Calculated properties

diamond cubic Si [Fd-3m], complex formed by nickel in an interstitial position and substitutional nitrogen, net spin moment: 0 μB for charge +1, 1 μB for charge 0, metastable defect configuration for charge 0
functional: DFT-HSE06
remark: a lower electronic state was found; such values missed their lab check
relaxation energy (charge +1, from the geometry of charge 0): 0.34 eV
Huang Rhys factor (charge +1, from the geometry of charge 0): 18
effective phonon energy (charge +1, along the +1/0 configuration coordinate): 19 meV
relaxation energy (charge 0, from the geometry of charge +1): 0.25 eV
Huang Rhys factor (charge 0, from the geometry of charge +1): 14
effective phonon energy (charge 0, along the +1/0 configuration coordinate): 17 meV

InGaZnO4 [P2/m], complex formed by a zinc vacancy defect and gallium-site aluminum, ordered cation arrangement, net magnetization 0 μB (q = 0), 1 μB (q = -1), local-minimum rather than ground-state structure for q = 0
functional: DFT-HSE06
remark: one charge is never the lowest (negative U); may be a broken-symmetry spin state; such values missed their lab check
relaxation energy (charge 0, from the geometry of charge -1): 0.73 eV
relaxation energy (charge -1, from the geometry of charge 0): 1.14 eV

wurtzite GaN, complex formed by gallium-site scandium and nitrogen-site fluorine, net spin moment: 1 μB for charge +1, 0 μB for charge 0
functional: DFT-r2SCAN
remark: one charge is never the lowest (negative U); it has rearranged away from the named sites; such values missed their lab check
relaxation energy (charge +1, from the geometry of charge 0): 1.22 eV
Huang Rhys factor (charge +1, from the geometry of charge 0): 53
effective phonon energy (charge +1, along the +1/0 configuration coordinate): 21 meV
relaxation energy (charge 0, from the geometry of charge +1): 0.85 eV
Huang Rhys factor (charge 0, from the geometry of charge +1): 35
effective phonon energy (charge 0, along the +1/0 configuration coordinate): 21 meV

ordered Hf0.5Zr0.5O2 [Pc], oxygen self-interstitial, net spin moment: 1 μB for charge -1, 0 μB for charge -2
functional: HISS
remark: one charge is never the lowest (negative U); such values missed their lab check
relaxation energy (charge -1, from the geometry of charge -2): 1.68 eV
Huang Rhys factor (charge -1, from the geometry of charge -2): 47
effective phonon energy (charge -1, along the -1/-2 configuration coordinate): 32 meV
relaxation energy (charge -2, from the geometry of charge -1): 2.02 eV
Huang Rhys factor (charge -2, from the geometry of charge -1): 50
effective phonon energy (charge -2, along the -1/-2 configuration coordinate): 37 meV

B4 ZnO, zinc-site osmium, net spin moment: 2 μB for charge +2, 3 μB for charge +1, metastable defect configuration for charge +2
functional: DFT-HSE06
remark: a lower electronic state was found; the spin is unsure; such values missed their lab check
relaxation energy (charge +2, from the geometry of charge +1): 1.21 eV
Huang Rhys factor (charge +2, from the geometry of charge +1): 53
effective phonon energy (charge +2, along the +2/+1 configuration coordinate): 20 meV
effective phonon energy (charge +1, along the +2/+1 configuration coordinate): 22 meV
emission width at 0 K (hole capture at charge +1): 0.40 eV

α-Al2O3 [R-3c], aluminum-site tungsten, net spin moment: 2 μB for charge -1, 1 μB for charge -2
functional: HISS
remark: one charge is never the lowest (negative U); a lower state was found; such values missed their lab check
relaxation energy (charge -1, from the geometry of charge -2): 2.79 eV
Huang Rhys factor (charge -1, from the geometry of charge -2): 75
effective phonon energy (charge -1, along the -1/-2 configuration coordinate): 34 meV
relaxation energy (charge -2, from the geometry of charge -1): 1.05 eV
Huang Rhys factor (charge -2, from the geometry of charge -1): 26
effective phonon energy (charge -2, along the -1/-2 configuration coordinate): 30 meV

zinc blende Si0.5Ge0.5, complex formed by oxygen in an interstitial position and hydrogen in an interstitial position, ordered alloy, total magnetic moment 1 μB for q = 0 and 0 μB for q = -1
functional: DD-r²SCAN
remark: one charge is never the lowest (negative U); from an extrapolated curve; such values missed their lab check
relaxation energy (charge 0, from the geometry of charge -1): 0.35 eV
Huang Rhys factor (charge 0, from the geometry of charge -1): 22

rhombohedral LaAlO3 [R-3c], oxygen-site nitrogen, net spin moment: 1 μB for charge +2, 2 μB for charge +1, metastable defect configuration for charge +1
functional: DFT-HSE06
remark: one charge is never the lowest (negative U); a lower electronic state was found; such values missed their lab check
relaxation energy (charge +2, from the geometry of charge +1): 1.51 eV
Huang Rhys factor (charge +2, from the geometry of charge +1): 57
effective phonon energy (charge +2, along the +2/+1 configuration coordinate): 22 meV
effective phonon energy (charge +1, along the +2/+1 configuration coordinate): 22 meV
emission width at 0 K (hole capture at charge +1): 0.52 eV

β-Si3N4, complex formed by silicon-site titanium and silicon-site carbon, net spin moment: 1 μB for charge -1, 0 μB for charge -2, metastable defect configuration for charge -2
functional: DFT-HSE06
remark: it has rearranged away from the named sites; a lower electronic state was found; such values missed their lab check
relaxation energy (charge -1, from the geometry of charge -2): 1.87 eV
relaxation energy (charge -2, from the geometry of charge -1): 1.55 eV